First-principles data

protolysis of Sc(N(CH<sub>3</sub>)<sub>2</sub>)3 by HBr in the gas phase, giving Sc(N(CH<sub>3</sub>)<sub>2</sub>)2Br and HN(CH<sub>3</sub>)<sub>2</sub>
functional: ωB97X-D3(BJ)
r_Sc–Br (new bond in product 1): 2.51 Å
Mayer bond order of the first product's new scandium–bromine bond: 0.93
charge on Sc in the first product from Hirshfeld population analysis: 0.65 e
d(H–N) of the new bond in the second product: 1.01 Å
Mayer's bond order for the new hydrogen-nitrogen bond in the second-listed product: 0.98

reaction of Sc(OH)Br<sub>2</sub> with H<sub>2</sub>O to form Sc(OH)<sub>2</sub>Br and HBr in the gas phase
functional: ωB97X-D3(BJ)
bond length r(Sc–Br) (reactant 1, reacting bond): 2.44 Å
Mayer bond order of the reacting Sc-Br bond in the first reactant: 1.02
Hirshfeld charge of Sc in the first reactant: 0.69 e
R_H–O (reacting bond in reactant 2): 0.96 Å
H–O Mayer bond order in the second reactant (reacting bond): 1.00

the reactant complex of the gas-phase protolysis Sc(NH2)Br2 + NH3 → Sc(NH2)2Br + HBr, singlet
functional: ωB97X-D3(BJ)
r_Sc–Br (bond cleaved in the reaction): 2.48 Å
MBO of the Sc–Br bond that breaks in the reaction: 0.94
r_H–N (bond cleaved in the reaction): 1.02 Å
MBO of the H–N bond that breaks in the reaction: 0.96
Sc–N distance (bond formed in the reaction): 2.28 Å
Mayer bond index of the Sc-N bond that the reaction creates: 0.41